Calculated properties

When n-type carriers in BaMgBiF (P4/nmm, no. 129) is calculated with r2SCAN+SOC (remark: The undoped crystal's own electrons and holes change the coefficient by 10 μV/K or more up to 10¹⁸ per cm³ at 900 K, and the second set's often at heavier doping and lower temperature too. Those values hang on the gap, and on giving electrons and holes the same relaxation time. r2SCAN usually makes a gap too narrow. HSE06 gives these bands a gap of 0.90 eV), the peak τ-scaled power factor σS²/τ at 300 K under the constraint abs(S) ≥ 100 μV K⁻¹ is 3.0 ×10¹⁰ W/(m K² s) and the peak τ-scaled power factor σS²/τ at 600 K under the constraint abs(S) ≥ 100 μV K⁻¹ is 18 ×10¹⁰ W/(m K² s). We ran r²SCAN on HoIrGe$_{2}$ (Immm, no. 71) (absolute temperature 300 K) and found that its frequency ω at which the normalized cumulative κ$_{L}$ reaches 50% is 45 cm^-1 and its frequency ω at which the normalized cumulative κ$_{L}$ reaches 90% is 105 cm^-1. When holes in HoHO (F-43m) is calculated with HSE06, the S (300 K, doping 1e+18 cm⁻³) is 756 μV/K, the S (300 K, doping 1e+19 cm⁻³) is 558 μV/K, the S (300 K, doping 1e+20 cm⁻³) is 361 μV/K and the S (300 K, doping 1e+21 cm⁻³) is 179 μV/K. We ran r2SCAN+rVV10 on Cu$_{2}$CdSiTe$_{2}$Se$_{2}$ (Fmm2, no. 42) and found that its square root of the a-axis mean-square displacement of Se at 298 K is 0.106 angstrom, its square root of the b-axis mean-square displacement of Se at 298 K is 0.109 angstrom and its Se c-axis RMS displacement at 298 K is 0.111 angstrom. When Rb$_{2}$ThSi$_{3}$O$_{9}$ (P6$_{3}$/m, no. 176) is calculated with r²SCAN, the upper limit of the phonon spectrum is 1121 cm^-1, the average phonon frequency is 417 cm^-1, the Debye temperature from the first moment of the phonon density of states is 801 K, the largest phonon band gap is 155 cm^-1, the ZPE is 77.6 meV atom⁻¹ and the constant-volume specific heat capacity at 298 K is 0.418 J/(g K). We ran r²SCAN on KV$_{2}$SbO$_{8}$ (Pnma, no. 62) (remark: without LO-TO splitting) and found that its top zone-centre optical mode is 1052 cm^-1. When La$_{3}$MnGaSe$_{7}$ (P6$_{3}$, no. 173) is calculated with r2SCAN+rVV10, the Se c-axis RMS displacement at 298 K is 0.100 angstrom and the rms thermal displacement of Se atoms normal to the c axis at 298 K is 0.097 angstrom. We ran r²SCAN on Ca$_{2}$Mg(BO$_{3}$)$_{2}$ (C2/m, no. 12) and found that its nearest-neighbour bond length d(B–O) is 1.36 angstrom, its nearest-neighbour bond length d(Mg–O) is 2.06 angstrom and its nearest-neighbour bond length d(Ca–O) is 2.44 angstrom.